{"compound": "amorphous Ga-Zn oxide (Ga:Zn = 5:1)", "system": "Ga atom (bonded to 4 O; 3.03 Å from the defect) at interstitial H (charge +1; as a hydroxyl; nearest metals Ga at 2.4 Å, Ga at 2.5 Å, Ga at 2.9 Å, Ga at 3.0 Å and Ga at 3.0 Å)", "method": "LAK on r2SCAN geometries", "remark": "such values missed their lab check; a learned potential made the glass", "⁷¹Ga NMR quadrupolar coupling parameter C_Q [MHz]": -25.0}
{"compound": "amorphous In-Ga-Zn oxide (In:Ga:Zn = 2:3:1)", "system": "Ga atom (bonded to 5 O at 1.86 to 2.09 Å), defect-free, quenched sample 8", "method": "HSE06 on r2SCAN geometries", "remark": "such values missed their lab check; a learned potential made the glass", "⁷¹Ga NMR quadrupolar coupling parameter C_Q [MHz]": -20.6}
{"compound": "amorphous In-Ga-O with In:Ga = 1:5", "system": "Ga atom (bonded to 5 O; to 4 O without the defect; 3.44 Å from the defect) at interstitial H (charge -1; as a hydroxyl; nearest metals Ga at 2.3 Å, Ga at 2.5 Å, Ga at 2.6 Å, Ga at 2.7 Å and Ga at 2.7 Å)", "method": "HSE06 on r2SCAN geometries", "remark": "such values missed their lab check; a learned potential made the glass; metals trap two of the electrons, and in HSE06 such forms are almost never as stable as charge +1; includes a lasting rearrangement of the glass", "⁷¹Ga NMR quadrupolar coupling parameter C_Q [MHz]": -8.9}
{"compound": "Ga₂O₃ in the amorphous phase", "system": "Ga atom (bonded to 5 O at 1.83 to 2.29 Å), quenched structure 7, no defects", "method": "HSE06 on r2SCAN geometries", "remark": "such values missed their lab check; a learned potential made the glass", "⁷¹Ga NMR quadrupolar coupling parameter C_Q [MHz]": 19.0}
{"compound": "amorphous mixed oxide of indium, gallium and zinc in the atomic proportions 1:4:1", "system": "Ga atom (bonded to 5 O; 3.36 Å from the defect) at interstitial H (charge +1; as a hydroxyl; nearest metals Zn at 2.5 Å, Ga at 2.6 Å, In at 2.6 Å, Ga at 2.8 Å and Ga at 2.8 Å)", "method": "DFT (r2SCAN)", "remark": "such values missed their lab check; a learned potential made the glass; includes a lasting rearrangement of the glass", "⁷¹Ga NMR quadrupolar coupling parameter C_Q [MHz]": 5.5, "electric field gradient asymmetry parameter": 0.41}
{"compound": "amorphous In-Ga-O with In:Ga = 1:2", "system": "Ga atom (bonded to 4 O; 3.34 Å from the defect) at an O vacancy holding one H (charge -1; as H on metal; the missing O was bonded to 1 In and 3 Ga; nearest metals Ga at 1.4 Å, Ga at 2.0 Å, Ga at 2.3 Å, In at 3.1 Å and Ga at 3.3 Å)", "method": "LAK on r2SCAN geometries", "remark": "such values missed their lab check; a learned potential made the glass; metals trap two of the electrons, and in HSE06 such forms are almost never as stable as charge +1", "⁷¹Ga NMR quadrupolar coupling parameter C_Q [MHz]": 21.0}
{"compound": "amorphous Ga-Zn-O with Ga:Zn = 2:1", "system": "Ga atom (bonded to 4 O; 2.53 Å from the defect) at interstitial H (charge -1; as H on metal; nearest metals Ga at 1.6 Å, Ga at 2.0 Å, Ga at 2.5 Å, Ga at 3.1 Å and Zn at 3.4 Å)", "method": "DFT (r2SCAN)", "remark": "such values missed their lab check; a learned potential made the glass; usually not the lowest form at this charge; the sign means little, as η is near 1", "⁷¹Ga NMR quadrupolar coupling parameter C_Q [MHz]": 13.0, "electric field gradient asymmetry parameter": 0.96}
{"compound": "amorphous Ga-Zn-O with Ga:Zn = 1:1", "system": "Ga atom (bonded to 4 O; 2.62 Å from the defect) at interstitial H (charge -1; as a hydroxyl; nearest metals Zn at 2.4 Å, Zn at 2.5 Å, Ga at 2.6 Å, Ga at 2.7 Å and Zn at 2.7 Å)", "method": "HSE06 on r2SCAN geometries", "remark": "such values missed their lab check; a learned potential made the glass; metals trap two of the electrons; includes a lasting rearrangement of the glass; the sign means little, as η is near 1", "⁷¹Ga NMR quadrupolar coupling parameter C_Q [MHz]": -6.5}